{"compound": "MgNiPdAl", "space_group": "F-43m", "method": "r2SCAN", "elastic modulus c11 [GPa]": 164, "elastic modulus c12 [GPa]": 121, "elastic modulus c44 [GPa]": 82.0}
{"compound": "Y2Cu2Ag", "space_group": "P4/mbm", "method": "r2SCAN", "elastic modulus c11 [GPa]": 91.3, "elastic modulus c12 [GPa]": 74.3, "elastic modulus c13 [GPa]": 64.9, "elastic modulus c33 [GPa]": 95.4, "elastic modulus c44 [GPa]": 15.5, "elastic modulus c66 [GPa]": 24.9}
{"compound": "Ba4GeBr3", "space_group": "P2/c", "method": "r2SCAN+rVV10", "elastic modulus c44 [GPa]": 22.4, "elastic modulus c55 [GPa]": 23.3, "elastic modulus c66 [GPa]": 13.9, "elastic modulus c15 [GPa]": -11.1, "elastic modulus c25 [GPa]": 9.8, "elastic modulus c35 [GPa]": -0.1}
{"compound": "Sc2ZrRu3", "space_group": "P-3m1", "method": "r2SCAN", "elastic modulus c11 [GPa]": 262, "elastic modulus c12 [GPa]": 113, "elastic modulus c13 [GPa]": 129, "elastic modulus c33 [GPa]": 244, "elastic modulus c44 [GPa]": 89.9, "elastic modulus c14 [GPa]": -23.0}